Calculated properties

clean GaN(10-10) slab, surface Ga atom (bonded to 3 N, and to As of the adsorbate; 0.1 Å below the adsorbate-free surface's top heavy atom) beside intact adsorbed AsH3, surface coverage 1.01 nm⁻² / r²SCAN+rVV10 / shortest Ga–N bond length 1.84 angstrom / d_max(Ga–N) 1.94 angstrom / Ga–As bond length to the adsorbate 2.60 angstrom